Compound  Symmetry  experimental value  Method  Remark  Result
ReSiB  I4mm, No. 107  -  r2SCAN meta-GGA  -  volume 10.9 Å3/atom
LiV3Cu3(010) surface  Cmmm, No. 65  -  r2SCAN meta-GGA  -  WF 2.87 eV
sodium tetrasilicate  P-1, No. 2  Na2Si4O9 (ertixiite, cubic): density = 2.35 g/cm³  r²SCAN+rVV10  -  ρ 2.48 g/cm^3; energy relative to competing phases 34 meV/atom; E_coh 5.99 eV per atom
Ag16PbMg7Ge8Se32  P-4, No. 81  -  HSEsol  -  calculated Eg 1.13 eV
Nb2O3(CO3)2  C2/m, No. 12  -  HSEsol  -  calculated Eg 3.72 eV
WMoNi2P4  Pmmn, No. 59  -  r2SCAN meta-GGA  -  K0 202 GPa
Cu2MgSnSe4  I-4  -  r2SCAN meta-GGA  -  volume 24.0 Å3/atom
In4S3  Pnnm  -  r²SCAN+rVV10  -  heat of formation -0.59 eV per atom
ZrSn3O8  Pmn21, No. 31  -  evGW0  -  calculated Eg 3.80 eV
TaFeRu2(110) surface  Fm-3m, No. 225  -  r2SCAN meta-GGA  -  WF 4.70 eV
CdSnSbP(10-1) surface  Cc, No. 9  -  r²SCAN+rVV10  -  E_surf 0.59 J m⁻²
ZnBe3Te4  P3m1, No. 156  -  DD-r²SCANH with spin-orbit coupling  -  DD-r2SCANH minimum direct gap minus fundamental gap 0.47 eV
CuTcAsO7  P-1, No. 2  -  r²SCAN+U+rVV10  -  magnetization M 0.00 Bohr magnetons per atom
Sm2WC2  P42/mnm, No. 136  -  r2SCAN meta-GGA  -  volume 17.0 Å3/atom
Sr4W3S7  Fm-3m  -  r2SCAN meta-GGA  -  magnetization M 0.00 Bohr magnetons per atom
Ca15GeSe6S10  Im-3m  -  r²SCAN+rVV10  -  ρ 3.21 g/cm^3; energy relative to competing phases 22 meV/atom; E_coh 4.91 eV per atom
Mg15Hf15VRuB64  P6/mmm, No. 191  -  r2SCAN meta-GGA  -  volume 9.7 Å3/atom
SnSeS  Pmn21, No. 31  -  r2SCAN meta-GGA  -  magnetization M 0.00 Bohr magnetons per atom
Cs2Mg25Te26  P-4m2, No. 115  -  HSE06 hybrid DFT  -  calculated Eg (direct) 2.43 eV
Cd3SiAs2S2  P-4m2, No. 115  -  r2SCAN meta-GGA  -  modulus of elasticity in shear 23 GPa; Young's modulus E 61 GPa
Ba2In2O5  Ima2  -  HSE06 hybrid DFT  -  heat of formation -2.11 eV per atom
HgAs2  P-3m1, No. 164  -  r²SCAN+rVV10  -  heat of formation 0.04 eV per atom
actinium sesquioxide  P21/m, No. 11  -  r²SCAN+rVV10  -  heat of formation -3.56 eV per atom
Ca2ErTaO6(11-20) surface  R3, No. 146  -  r2SCAN meta-GGA  a learned potential puts a cut that couldn't be used 0.35 J/m² lower; 4f levels left out  semilocal electron affinity χ = E_vac − EC 1.58 eV; ionisation energy I at the semilocal level 6.81 eV